Calculated properties

According to MS-B86bl, a neutral Sn vacancy in Zr2InSn (P4/mmm) (32-atom cell) has an electronic density of states near the Fermi level (within about 0.4 eV) of 0.611 states/eV per atom.
According to r2SCAN meta-GGA, a neutral missing Sr atom (v_Sr) in SrFe₂PAs (I4mm, tetragonal) (pure-element reservoirs, 25-atom supercell) has a defect formation enthalpy ΔHf of 3.1 eV.
At the GGA-PBEsol level, HfTa₂Nb₂C₅ (C2/m, monoclinic) shows a formation energy from the elements of -0.7 eV atom⁻¹.
At the r2SCAN+rVV10 level, Co substituting for vanadium (Co_V) in Ca₃VN₃ (Cmcm, orthorhombic) (1 out of 4) shows a calculated largest energy gap near the Fermi level of 0.460 eV and a calculated highest occupied to lowest unoccupied eigenvalue gap of 0.460 eV.
According to BEEF-vdW, La₄Pd₃PtSi₄ (C2, monoclinic) has a calculated electronic band gap of 0.0 eV.
At the revTPSS level, Co2Pd3Si10 (Immm) shows an electronic density of states near the Fermi level (within about 0.4 eV) of 0.212 states/eV per atom.
According to AM05, a neutral Hf vacancy in Hf3Zr3NiBi2 (P31m) (27-atom cell, from the pure elements) (remark: doubtful: it includes the strain energy of another functional's geometry) has a defect formation enthalpy ΔHf of 3.0 eV.
According to SCAN+rVV10, a nanosheet of GaGeSe (R-3m, rhombohedral) (1-layer) has a CBM depth below vacuum of 4.3 eV.